monoclinic NaC2O2 (C2/m, No. 12) was studied in HSE, where its calculated minimum direct band gap equals 3.839 eV. Within r²SCAN, cubic AlY3N (Pm-3m, No. 221) ((111) biaxial strain, ε = +0.8%) is found to have a cell parameter a of 4.788 Å, a ρ of 4.655 g cm⁻³, a mean NN distance of 2.590 Å, a shortest N–neighbor distance in the first coordination shell of 2.394 Å, a distance from nitrogen to the furthest atom in its first coordination sphere of 2.394 Å and a lattice strain Δd/d_0 of the (111) planes of -0.391 %. Cs2KRbPt2C4 (Cm) (-1% biaxial strain in the (010) plane) was studied in PET-OMat-S (machine-learned potential), where its lowest zone-center optical phonon frequency (negative if imaginary) equals 27.21 1/cm. Within HSE, tetragonal Cu3TaTi4 (P4/mmm, No. 123) (remark: doubtful: it relaxed to a cell whose proportions differ from the given one's by over 8%; without LO-TO splitting) is found to have a highest optical phonon frequency at Γ of 257 1/cm. Within GGA-PBEsol, rock-salt MgSe (Fm-3m) (-3% uniaxial strain along [111]) (remark: without LO-TO splitting) is found to have a highest optical phonon frequency at Γ of 199 1/cm. Within HSE, triclinic RbCsHOCl (P1, No. 1) is found to have a calculated minimum direct band gap of 4.733 eV. B2 RuV (Pm-3m, No. 221) (+4.5% strain along the [111] axis, no transverse cell relaxation) was studied in LAK, where its average DOS within approximately ±0.2 eV of the Fermi level equals 1.680 states/eV per atom, its average band velocity magnitude at E_F equals 2.880 10⁵ m/s, its strain energy equals 29.27 meV per atom and its uniaxial stress σ (positive in tension) equals 14.90 GPa. Within PBEsol+D3(BJ), half-Heusler lithium zinc arsenide (F-43m, No. 216) is found to have a volume of 16.3 Å³ per atom. Within GGA-PBEsol, HfPtZn (Cmcm) is found to have a bulk resistivity at room temperature of 32.8 micro-ohm cm. orthorhombic Sn2ZnMgO6 (Imm2, No. 44) was studied in MACE-MPA-0 (machine-learned potential), where its bulk modulus B_0 equals 68 GPa. Within DFT-LDA, tetragonal Co2TiGe (I4/mmm, No. 139) is found to have an average DOS within approximately ±0.4 eV of the Fermi level of 0.771 states/eV per atom, a spin polarization near E_F of -13.03 % and a maximum atom-resolved spin moment of 0.815 μ_B. Within GFN1-xTB (tight binding), GeSi7C2 (R3m) is found to have a volume of 17.9 Å³ per atom. Within HSE, monoclinic MgAs2O6 (C2/m, No. 12) is found to have a transverse elastic wave velocity in the polycrystal of 3.086 km s⁻¹ and a θ_D from elastic constants of 436.9 K. Within HSE, orthorhombic Ga4LaCa (Imm2, No. 44) is found to have a volume of 22.4 Å³ per atom. Within r²SCAN+D3(BJ), V2S5 (P21/m) (+1% biaxial strain in the (001) plane, other dimensions held) is found to have a lowest zone-center optical phonon frequency (negative if imaginary) of 59.07 1/cm. cubic AlPtRuMn (F-43m, No. 216) was studied in HSE, where its average DOS within approximately ±0.2 eV of the Fermi level equals 0.327 states/eV per atom, its spin polarization near E_F equals 44.83 %, its Voigt–Reuss–Hill shear modulus equals 108.3 GPa, its aggregate Young's modulus Y (VRH) equals 274.4 GPa, its second-order elastic constant C11 equals 312.2 GPa and its second-order elastic constant C12 equals 137.6 GPa. Within GGA-PBEsol, InAl2N3 (P-3m1) (+3% uniaxial strain along [1-100], other dimensions held) is found to have a calculated minimum direct band gap of 2.568 eV. tetragonal Hg4PbSe4Te (I-4m2, No. 119) was studied in HISS, where its calculated band-gap energy equals 0.77 eV. monoclinic Nb2InAlO8 (Cm, No. 8) was studied in r²SCAN, where its direction-averaged hole mass m_h (harmonic mean) equals 2.741 m₀, its Voigt–Reuss–Hill shear modulus equals 57.38 GPa, its aggregate Young's modulus Y (VRH) equals 155.4 GPa, its maximum phonon frequency at Γ (simulation cell) equals 939.8 1/cm, its excess enthalpy over a mechanical mixture of C2/m AlNbO4 and C2/m InNbO4 equals 50.94 meV per atom and its ν (Hill average) equals 0.354. Within HSEsol, tetragonal SnCdS2 (P4/mmm, No. 123) (remark: without LO-TO splitting) is found to have a highest optical phonon frequency at Γ of 194 1/cm. Within GGA-PBEsol, tetragonal Al3Cu4Hf (P4/mmm, No. 123) is found to have an average DOS within approximately ±0.2 eV of the Fermi level of 0.291 states/eV per atom, a Voigt–Reuss–Hill shear modulus of 63.03 GPa, an aggregate Young's modulus Y (VRH) of 163.8 GPa, a second-order elastic constant C11 of 241.4 GPa, a second-order elastic constant C12 of 66.13 GPa and a second-order elastic constant C13 of 105.0 GPa. Within HSE, orthorhombic NiMgO2 (Pmmm, No. 47) is found to have an E_form of -2.16 eV/atom. cubic Sc3CPb (Pm-3m, No. 221) was studied in PET-OMAD-S (machine-learned potential) (remark: without LO-TO splitting), where its highest optical phonon frequency at Γ equals 490 1/cm. monoclinic GaIn3PSb3 (Pm, No. 6) was studied in PBEsol+D3(BJ), where its volume equals 29.7 Å³ per atom.